First-principles data

DFT-r2SCAN run on hexagonal LaVO4 (lanthanum vanadate) (P6222, hexagonal) finished: calculated least direct gap = 3.80 eV
r²SCAN+rVV10 run on Sr5P2O2 (Pbam) finished: calculated least direct gap = 1.70 eV
DFT-r2SCAN run on PbF2 (I41/amd) finished: calculated least direct gap = 4.66 eV; vs experiment: PbF2 (cubic, Fm-3m): band gap 5.0 eV
DFT-HSE06 run on tetragonal LiAgAl2Te4 (I-4, tetragonal) finished: calculated least direct gap = 2.78 eV